Calculated properties

compound, space group, theory, remark, net spin moment [μ_B/atom]
ScInN₂ (scandium indium nitride), "Pmc2₁, orthorhombic", r²SCAN, -, 0.0
SrMg₂P₂ (strontium magnesium phosphide), "P3̄m1, trigonal", r2SCANh, -, 0.0
Ta₂W₂O₁₁ (tantalum tungsten oxide), "R3̄m, rhombohedral", r2SCAN+rVV10, -, 0.0
Cs3Eu4CdMo8O32, P1, r²SCAN, the magnetic order is undecided, 0.5
NiPdSi₂ (nickel palladium silicide), "Pmc2₁, orthorhombic", PBEsol, -, 0.0
lithium gallium sulfide, "I4̄2d, tetragonal", r2SCAN+rVV10, -, 0.0
AgCd, Pm-3m, r²SCAN, -, 0.0
MgHg, Pm-3m, r²SCAN, -, 0.0
intermetallic CaNiSn₃, "Cmmm, orthorhombic", r²SCAN, -, 0.0
In₄Sb₃As, "P4̄3m, cubic", HSE06+D3, -, 0.0
Ba₁₆MnHf₇O₃₂ (barium manganese hafnium oxide), "P4/mmm, tetragonal", PBE0, the magnetic order is undecided, 0.1
thorium nitride bromide, "P4/nmm, tetragonal", r2SCAN+rVV10, -, 0.0
intermetallic LaMgGa₄, "P6/mmm, hexagonal", r2SCAN+rVV10, -, 0.0
CoTeO₄, "P2₁/c, monoclinic", HSE06, -, 0.0
Y2Ir3Al, R-3m, r²SCAN, -, 0.0
Ba8In8O19, Cm, r²SCAN, -, 0.0
Cs₂WF₇ (cesium tungsten fluoride), "C2/c, monoclinic", r2SCAN+U, the magnetic order is undecided, 0.1
TaWSe₄ (tantalum tungsten selenide), "P6̄m2, hexagonal", r2SCAN+D4, the magnetic order is undecided, 0.1
CaGd₇Ni₈O₁₆ (calcium gadolinium nickel oxide), "P1̄, triclinic", HSE06, the magnetic order is undecided, 1.2
MgZnTeSe, "R3m, rhombohedral", r2SCAN+rVV10, -, 0.0
Sc₃InNb₄(PO₄)₈(SO₄)₄, "P1, triclinic", r2SCANh, -, 0.0
Sr₅As₂P₆, "C2/m, monoclinic", r2SCAN+rVV10, -, 0.0
CsZn₂(BO₃)Cl₂, "R32, rhombohedral", HSE06, -, 0.0
Cu₁₂As₄S₁₃, "I4̄3m, cubic", r2SCAN+rVV10, the magnetic order is undecided, 0.1
Ba₂Ge (barium germanide), "Pnma, orthorhombic", r2SCAN+rVV10, -, 0.0
HgInPSe, "Pmn2₁, orthorhombic", r2SCAN+rVV10, -, 0.0
Bi(NS2)8(AsF6)7F6, C2/m, rev-vdW-DF2, -, 0.0
Rb₂In₄O₇ (rubidium indium oxide), "P3̄1m, trigonal", r²SCAN, -, 0.0
RbPd₄S₂ (rubidium palladium sulfide), "P4₂/mnm, tetragonal", r²SCAN, -, 0.0
TaIn₃₁Sn₁₆S₁₆ (tantalum indium tin sulfide), "P1, triclinic", r2SCAN+rVV10, -, 0.0
Zn₄TeSe₂S, "I4̄, tetragonal", HSE06+D3, -, 0.0
Al8BC5, R-3m, r²SCAN, -, 0.0